Computed values

Crystal & System & Functional & Remark & VBM relative to the wurtzite film's VBM (anion-aligned) [eV] & ΔE$_c$ (conduction-band edge minus that of the wurtzite film, anion-referenced) [eV] \\
\hline
layered hexagonal AlN alloyed with Mg and Ti (16.7% and 16.7% of the cation sublattice, respectively), flat layers imposed & -2% biaxial strain relative to the wurtzite phase's (0001) plane, one Al$_{32}$Mg$_8$Ti$_8$N$_{48}$ SQS cell & HSE06 on r2SCAN+rVV10 geometries & not checked against measurements & 0.81 & -0.33 \\
layered hexagonal (held flat) AlN with Ca on 16.7% of the cation sites and Zr on 16.7% of the cation sites & clamped to the wurtzite phase's (0001) plane at +3% biaxial strain, one quasi-random Al32Ca8Zr8N48 cell & HSE06 on r2SCAN+rVV10 geometries & not checked against measurements & 0.40 & -0.50 \\